Computed values

| formula | space group | theory | real part of the relative permittivity at 633 nm | imaginary part of the dielectric constant at a wavelength of 633 nm |
|---|---|---|---|---|
| V3Ru4Ge | Pmmm | r²SCAN | 12 | 35 |
| Ti2Zn2Ga | Cmmm | r²SCAN | -4.0 | 17 |
| TaV2Ga2 | C2/m | r²SCAN | 2.4 | 24 |
| SrZrTiIr2 | I-4m2 | r²SCAN | 4.9 | 16 |
| CaFeAl9 | P63/mmc | r²SCAN | -3.9 | 32 |
| TiIrAuZn | P4mm | r²SCAN | -0.89 | 23 |
| ScAu7Zn5 | Imm2 | r²SCAN | -14 | 17 |
| Sr2CaPt2 | Immm | r²SCAN | -3.1 | 10 |
| SrCuAu4Al2 | R-3m | r²SCAN | -11 | 18 |
| NpRhIr2B2 | Cmmm | r²SCAN | 3.8 | 25 |
| SrMgSn | P63mc | r²SCAN | 15 | 47 |
| Ta2NbSi6 | C222 | r²SCAN | 20 | 15 |
| YScGe2 | Pmc21 | r²SCAN | 8.7 | 14 |
| Y4Pd2Cu | R-3m | r²SCAN | -4.5 | 7.7 |
| Sc2NiAl4Si2 | I4/mmm | r²SCAN | 5.6 | 18 |
| Y4GeCBi | Cmcm | r²SCAN | 8.6 | 11 |